DFT results

Formula, Symmetry, Case, Method, Remark, Result
Co2PdPt5, I4/mmm, -1.2% axial strain in the [001] direction, MACE-MPA-0 (machine-learned potential), without LO-TO splitting, highest Γ-point phonon frequency 228 cm^-1
ZnTiPt6, P4/mmm, -, r2SCAN, -, ΔHf -0.71 eV atom⁻¹
BaPtN, P42/mmc, -, PBEsol, -, C33 124.8 GPa; C44 33.44 GPa; Poisson's ratio (Voigt–Reuss–Hill average) 0.310; longitudinal wave velocity of the polycrystalline aggregate 4.180 km/s; polycrystalline transverse sound velocity 2.195 km/s; Debye temperature (elastic) 267.5 K
Rh2PtCoAl4, R-3m, -, PET-OMat-S (machine-learned potential), -, C11 281.7 GPa; C12 147.1 GPa; C13 115.0 GPa; C33 310.9 GPa; C44 32.81 GPa
MgAg2GeTe4, I-42m, -, r2SCAN, -, lowest Γ-point phonon frequency excluding acoustic modes (imaginary reported as negative) 31.65 cm^-1
RuWN, Imma, -, HSE06, -, ΔHf 0.11 eV atom⁻¹
HgMg3STe3, P3m1, -, HSE06, -, atomic volume 31.2 Å³/atom
HgScOSe, C2/m, -, MACE-MPA-0 (machine-learned potential), doubtful: it relaxed to a cell whose proportions differ from the given one's by over 8%; without LO-TO splitting, highest Γ-point phonon frequency 557 cm^-1
MoAlB4, Immm, -, LDA (VWN), -, DOS near EF (about ±0.2 eV) 0.307 states/eV per atom
Mg4LaY, F-43m, "-4.5% biaxial strain in the (110) plane, other dimensions held", HSE06, without LO-TO splitting, highest Γ-point phonon frequency 355 cm^-1
Sr4PN3, Cm, -, r2SCAN, -, atomic volume 24.8 Å³/atom
BeHg3Te4, P3m1, -, SevenNet-0 (machine-learned potential), -, atomic volume 32.6 Å³/atom
Hf4InSnN2, P-6m2, -, r2SCAN, -, ΔHf -1.11 eV atom⁻¹
CsNa2Sc3Se6, Cm, -, r2SCAN, doubtful, CBM effective mass 0.87 m_0
Y2PtAg, Fm-3m, -, PET-OMAD-S (machine-learned potential), -, Hill-averaged shear modulus GH 36.28 GPa; Hill-averaged Young's modulus 96.88 GPa; C11 138.1 GPa; C12 78.06 GPa; C44 41.19 GPa; Poisson's ratio (Voigt–Reuss–Hill average) 0.335
Al3P2As, I-4m2, +1% biaxial strain parallel to (001), r2SCAN, -, lowest Γ-point phonon frequency excluding acoustic modes (imaginary reported as negative) 118.6 cm^-1; average lattice thermal conductivity at 300 K 54.08 W m⁻¹ K⁻¹; lattice thermal conductivity perpendicular to the c axis at 300 K 62.45 W m⁻¹ K⁻¹; direction-averaged lattice contribution to the thermal conductivity at 300 K with every element isotopically pure 54.08 W m⁻¹ K⁻¹
PbCd3Se2S2, C2, -, MS1, -, "energy of mixing ΔE_mix (reference states: PbCd3Se4 and PbCd3S4, both in space group I-42m) -1.351 meV per atom"
B2 YIn, Pm-3m, -, PBEsol, -, bulk resistivity at room temperature 28.0 uOhm cm
NiCu3, C2/m, -, r2SCAN, doubtful, atomic volume 11.1 Å³/atom
silver tetraiodocadmate (Ag2CdI4), P-42m, -, r²SCAN+D3(BJ)-ATM, -, CBM effective mass 0.26 m_0
EuNiZnAl2, Fmm2, -, SevenNet-l3i5 (machine-learned potential), -, atomic volume 19.0 Å³/atom
chalcopyrite cadmium silicon diarsenide, -, +1% biaxial strain parallel to (100), PBEsol, -, atomic volume 23.9 Å³/atom
Bi3SbSe2Te4, R3m, -1.5% uniaxial strain along [1-100], rVV10, -, lowest Γ-point phonon frequency excluding acoustic modes (imaginary reported as negative) 18.38 cm^-1
Ti2NiAg, Fm-3m, -, PET-OMat-S (machine-learned potential), -, lowest Γ-point phonon frequency excluding acoustic modes (imaginary reported as negative) 54.32 cm^-1